First-principles data

Pb hopping along O-Ge(for Si⁴⁺)-O at a Si(110)/SiO2 interface, model D (around 32: Si-O-Si 158° and 128°) was studied in HSE06, where its formation energy with the atom's chemical potential taken in crystalline Si equals 1.47 eV and its activation barrier Ea for the diffusion jump equals 0.22 eV.

Within r2SCAN (VASP), oxygen on a monolayer of Ir on Os on Ir(111) at -4.5% strain is found to have an adsorption energy of atomic oxygen at 1/4 monolayer coverage of -1.26 eV, a ΔE_ads(O, 1/4 → 1/2 ML) of -0.693 eV, a ΔΦ at 1/4 ML of 0.60 eV and a frequency of the oxygen vibration normal to the surface at 1/4 ML coverage of 534 1/cm.

a Σ27(115) grain boundary in Ir with P in hole 1 and H in hole 3 was studied in PET-MAD (a learned potential), where its segregation energy per point defect equals -1.37 eV, its grain-boundary energy γGB equals 0.346 J m-2 and its grain boundary expansion equals 0.695 Å.

Be migration along Si²⁺-O-Si⁴⁺ at the Si(001)/SiO2 interface (model B, across site 21, Si-O-Si angle 150°) was studied in PET-MAD (a learned potential), where its energy after the jump minus energy before equals 0.967 eV and its activation barrier Ea for the diffusion jump equals 1.76 eV.

Within the mean of r2SCAN and BEEF-vdW, the O/Re(0001) adsorption system is found to have an adsorption energy of atomic oxygen at 1/4 monolayer coverage of -3.56 eV, a ΔE_ads(O, 1/4 → 1/2 ML) of -3.42 eV, a differential O adsorption energy from 1/2 to 1 ML of -2.99 eV, a ΔΦ at 1/4 ML of 0.15 eV, a frequency of the oxygen vibration normal to the surface at 1/4 ML coverage of 538 1/cm and an E(swapped) − E(unswapped) for the top two layers under oxygen of 0.00 eV/atom.

C for Si in plane 4 (site 1, with 4 Si as neighbours) at a contact of amorphous Ti0.50Si0.50 on Si, wide sample 5 was studied in r2SCAN (VASP, relaxed, cutoff ev: 450), where its segregation energy ΔE_seg vs. bulk equals -0.293 eV, its electron injection barrier shift equals 0.00861 eV and its dopant-induced volume change equals -15.6 Å3.

Within PET-MAD (a learned potential), Tl migration along O-Al-O (Al substituting for Si⁴⁺) at a thick Si(001)/SiO2 interface (model C, around site 30, Si-O-Si angles 162° and 138°) is found to have an energy after the jump minus energy before of 2.45 eV and an activation barrier Ea for the diffusion jump of 4.55 eV.

Si0.5Ge0.5 contacted by an amorphous Ti0.50(Si,Ge)0.50 film incorporating selenium on silicon site 2 (adjacent to 2 Ti, 3 Ge and 2 Si, sample 1) was studied in PET-MAD (a learned potential, unrelaxed), where its segregation energy ΔE_seg vs. bulk equals -1.28 eV.